DFT results

compound	case	functional	remark	result
periclase (magnesium oxide)	Co substituting for Mg, in its lowest form at each charge	DFT-HSE06	the supercell may bias an open shell's anisotropy; not checked against measurements	change in charged-state formation energy at E_F = VBM, q = -1, hydrostatic ΔV/V = -1.5% 54 meV; change in charged-state formation energy at E_F = VBM, q = -1, hydrostatic ΔV/V = +1.5% -54 meV; formation enthalpy change of the defect in charge state -1 with -2% equibiaxial strain in the (001) plane, Fermi energy at the valence-band edge 44 meV; formation enthalpy change of the defect in charge state -1 with +2% equibiaxial strain in the (001) plane, Fermi energy at the valence-band edge -130 meV; strain-induced shift in formation energy for charge state q = -1 with E_F at the valence band maximum, uniaxial stress along [110], ε = -1% -11 meV; strain-induced shift in formation energy for charge state q = -1 with E_F at the valence band maximum, uniaxial stress along [110], ε = +1% -71 meV
reaction 2 Ru(C6H6)(chd)(g) + 9 SiH2Cl2(g) → Ru2Si3(s) + 4 C6H6(g) + 6 SiHCl3(g) + 8 H2(g)	chd: 1,3-cyclohexadiene	RPBE//rev-vdW-DF2	this method missed its lab check, putting depositions too far uphill	reaction energy (electronic) -5.68 eV; Gibbs free energy of reaction at 200 °C and 1 bar partial pressure of each gas -9.95 eV; Gibbs free energy of reaction at 300 °C and 1 bar partial pressure of each gas -10.69 eV; Gibbs free energy of reaction at 400 °C and 1 bar partial pressure of each gas -11.46 eV
polar orthorhombic (Pca21) HfO2 with Lu on 6.25% of the cation sites and compensating vacancies on 1.56% of the O sites	stress-free, one quasi-random Hf30Lu2O63 cell, uniform polarization reversal through the tetragonal structure	r²SCAN+rVV10	this method missed its lab check; the tetragonal structure is distorted; real films switch at far lower fields	homogeneous-switching coercive field from the path's steepest slope, forward 17.6 MV/cm; intrinsic coercive field from the maximum slope of the switching path, backward 14.0 MV/cm
isolated neutral Be–Rh diatomic system	lowest electronic state found, spin-unrestricted	scalar-relativistic r²SCAN	-	⟨S²⟩ at 0.9 Å 0.75; ⟨S²⟩ at 1 Å 0.75; ⟨S²⟩ at 1.1 Å 0.76; ⟨S²⟩ at 1.2 Å 0.78; ⟨S²⟩ at 1.3 Å 0.77; ⟨S²⟩ at 1.4 Å 0.78
(0001) face of 4H-SiC, each outermost silicon atom capped by one OH, after exchanging 1.0 OH per square nanometer for chlorine	removal of one surface atom as SiCl(g), 0.98 nm² cell	rev-vdW-DF2//r²SCAN+rVV10	not checked against measurements; an upper bound; on the hexagonally stacked one of this polytype's two terraces; the starting surface has a lower form	minimum removal energy over the sites sampled, any ligands coming from the surface 9.08 eV
indium gallium oxide (amorphous, 1 In per 1 Ga)	O atom (bonded to 3 In and 1 Ga at 1.88 to 2.40 Å), defect-free, quenched sample 2	DFT-r2SCAN	such values missed their lab check; a learned potential made the glass	¹⁷O quadrupolar coupling constant C_Q -2.16 MHz; quadrupolar asymmetry parameter η_Q 0.82
HNMe2 adsorbed on Si(100)-(2×1), with one Cl on each dimer atom	coverage 0.85 per nm², intact	CCSD(T)-corrected RPA+rSE//r²SCAN+rVV10	not checked against measurements	ΔE_ads (negative means binding) -0.28 eV
zinc and vanadium co-doped zinc blende AlN, 25 at.% Zn and 12.5 at.% V on the cation sublattice	stress-free, one quasi-random Al30Zn12V6N48 cell	HSE06 on r²SCAN+rVV10 geometries	not checked against measurements	valence-band-edge shift from the wurtzite phase, referenced to the anions -0.22 eV; ΔE_c relative to wurtzite (anion-aligned) 0.12 eV